Simulation summary

Within r2SCAN+U, B4Fe3GaMg4O16 (space group Pm, #6) (remark: without LO-TO splitting) is found to have an ω_max(Γ) of 1434 cm^-1.